Computed values

Q: What does rVV10 give for orthorhombic C₄H₆I₂N₂Zn (Cmcm) (under 8 GPa)?
A: The lowest ω_opt(Γ) (< 0 if imaginary) is -312.7 1/cm.

Q: What does PBEsol give for trigonal CoRbO₆Cl (P312)?
A: The lowest ω_opt(Γ) (< 0 if imaginary) is 68.35 1/cm.

Task: estimate the PET-OMat-S (machine-learned potential) result for tetragonal intermetallic Ta₂W₂Cu (I4/mmm).
Answer: lowest ω_opt(Γ) (< 0 if imaginary) 93.20 1/cm

Q: What does PET-OMAD-S (machine-learned potential) give for Pb2Sn4Se5Te (P3m1)?
A: The lowest ω_opt(Γ) (< 0 if imaginary) is 27.66 1/cm.

Task: estimate the PET-OMat-S (machine-learned potential) result for tetragonal intermetallic SmFeSn (P4/nmm).
Answer: lowest ω_opt(Γ) (< 0 if imaginary) -51.37 1/cm

Task: estimate the MACE-MPA-0 (machine-learned potential) result for hexagonal barium lithium silicide (BaLiSi) (P6₃/mmc).
Answer: lowest ω_opt(Γ) (< 0 if imaginary) 63.75 1/cm

Task: estimate the PBEsol result for tetragonal intermetallic Ni₂CuAl₄ (I4/mmm).
Answer: lowest ω_opt(Γ) (< 0 if imaginary) 77.11 1/cm

Q: What does PET-OMat-S (machine-learned potential) give for trigonal hafnium platinum nickel silicide (Hf₃Pt₂NiSi₃) (P3m1)?
A: The lowest ω_opt(Γ) (< 0 if imaginary) is 67.20 1/cm.